First-principles data

r2SCAN run on Sc₅Se₅S₂ (#12) finished: nearest neighbours (Sc–S) = 2.57 Å, nearest neighbours (Sc–Se) = 2.64 Å
r2SCAN run on Tl₆WO₁₂ (#148) finished: hole mass (in the ab plane) = 5.8 m_e, hole mass (along c) = 7.6 m_e
r2SCAN run on Zr2Au (I4/mmm) finished: states at the Fermi level per eV per atom of its element (Zr 4d) = 0.36, states at the Fermi level per eV per atom of its element (Au 5d) = 0.046
r2SCAN run on Pb₂ZrTiO₆ (#8) finished: gap slope with pressure = -18.7 meV/GPa, calculated gap slope with log volume = 2.11 eV, calculated least direct gap slope with log volume = 2.11 eV, hydrostatic bulk modulus = 113 GPa [measured: PbZr0.5Ti0.5O3 (alloy): bulk modulus = 76 GPa (ceramic, sample possibly porous)]